[r2SCAN+rVV10] Sr2RhAs (No. 38): mean Bader basin volume (Sr) = 21.1 Å³, mean Bader basin volume (Rh) = 32.7 Å³, mean Bader basin volume (As) = 32.6 Å³
[r²SCAN] Ca3CuGe2 (No. 62): mean Bader basin volume (Ca) = 15.8 Å³, mean Bader basin volume (Cu) = 21.1 Å³, mean Bader basin volume (Ge) = 39.8 Å³
[r²SCAN] CaMnGa3 (I-4m2): mean Bader basin volume (Ca) = 14.4 Å³, mean Bader basin volume (Mn) = 16.2 Å³, mean Bader basin volume (Ga) = 22.0 Å³
[r2SCAN+U] ZnNiCoF6 (P-31c): mean Bader basin volume (Zn) = 8.4 Å³, mean Bader basin volume (Ni) = 9.0 Å³, mean Bader basin volume (Co) = 9.1 Å³, mean Bader basin volume (F) = 12.4 Å³